Calculated properties

- AgLaSe3Sr (100) (P21/m, monoclinic), t_film = 7.6 Å: DFT-PBEsol ionization energy 4.99 eV
- beta-AlH4Li (001), t_film = 13.0 Å: DFT (r2SCAN) ionization energy 6.85 eV
- CdS3Zn2 (110) (Cmc21, orthorhombic), t_film = 17.5 Å: HSE06@PBE ionization energy 6.76 eV
- TiMo2S6 (Cm), sheet, 2 layers: MS-PBEl ionization energy 6.04 eV
- CsORb (11-20) (R3m, rhombohedral), t_film = 4.1 Å: DFT (LDA) ionization energy 2.35 eV
- SSeTe2Zr2 (Pm, monoclinic), 2D slab, layer number N = 1: HISS+SOC (remark: doubtful: this k-mesh is coarse for a metal) ionization energy 5.10 eV
- N3WY (100) (Ama2, orthorhombic), t_film = 3.7 Å: r2SCAN+SOC ionization energy 4.41 eV
- EuVO4 (I41/a), (001) surface, 8.5 Å film: DFT (r2SCAN) ionization energy 7.29 eV
- O4Sc4Se4Ti (110) (C2/m, monoclinic), t_film = 10.1 Å: BEEF-vdW ionization energy 5.79 eV
- GeSi2 (100) (I41/amd, tetragonal), H-passivated thin film, t = 7.8 Å: DFT (r2SCAN) ionization energy 4.76 eV
- BaLaAgS3 (P21/m), (010) surface, 4.2 Å film: hybrid DFT (HSE06) ionization energy 4.88 eV
- orthorhombic CsIO4 (001), t_film = 21.6 Å: SCAN+rVV10 ionization energy 7.71 eV
- K2O4U (001) (I4/mmm, tetragonal), t_film = 13.2 Å: DFT (r2SCAN) ionization energy 4.17 eV
- LaMnO6Sb (11-20) (P312, trigonal), t_film = 10.2 Å: r2SCAN+rVV10 ionization energy 6.37 eV
- Cd3Se2Te3Zn2 (100) (Imm2, orthorhombic), t_film = 8.7 Å: r2SCAN+rVV10 ionization energy 5.50 eV
- NdY3S6 (P21/m), (001) surface, 10.6 Å film: hybrid DFT (HSE06) ionization energy 5.83 eV
- SrHI, Se substituting for I in a sheet, 1 in 8: DFT-PBEsol ionization energy 6.05 eV
- Mo5Se8Te2 (Cm, monoclinic), 2D slab, N = 2 layers: hybrid DFT (HSE06) ionization energy 5.37 eV
- GeRhTe3 (R-3, rhombohedral), 2D slab, N = 3 layers: HSE06+D3 ionization energy 5.20 eV
- MnO2 (Fd-3m), (001) surface, 4.0 Å film: r2SCAN+rVV10 (remark: not the ground state) ionization energy 5.96 eV
- Br6CsGeSb (11-20) (P312, trigonal), t_film = 3.6 Å: HSEsol ionization energy 6.46 eV
- KRhTe2 (10-10) (P-3m1, trigonal), t_film = 17.7 Å: hybrid DFT (HSE06) ionization energy 4.23 eV
- Ga5In3S4Se4 (Pm, monoclinic), 2D slab, layer number N = 1: r2SCAN+D3(BJ) (remark: doubtful) ionization energy 6.13 eV
- HgZn2Se3 (Cc), (010) surface, 18.5 Å film: HSE03 ionization energy 5.99 eV
- HgTe2Zn (100) (Pna21, orthorhombic), t_film = 11.5 Å: DFT (r2SCAN) ionization energy 5.28 eV
- lithium azide (LiN3), (010) surface plane, t_film = 8.2 Å: PBEsol+D3(BJ) ionization energy 5.70 eV
- As2GaK2Li (110) (Cmce, orthorhombic), t_film = 9.6 Å: DFT (r2SCAN) ionization energy 3.36 eV
- CuGdO2 (11-20) (R-3m, rhombohedral), t_film = 5.4 Å: HISS ionization energy 4.58 eV
- CsLi2Sb (100) (Pmmn, orthorhombic), t_film = 14.3 Å: HISS+SOC ionization energy 3.71 eV
- AlGaP2 (11-20) (R-3m, rhombohedral), t_film = 3.8 Å: DFT (LDA) ionization energy 5.24 eV
- TlSe-type STl (100), t_film = 11.5 Å: DFT (r2SCAN) ionization energy 5.90 eV
- AlB5N6 (C2), (100) surface, 11.9 Å film: DFT-PBEsol (remark: doubtful: the cell isn't fully relaxed) ionization energy 6.86 eV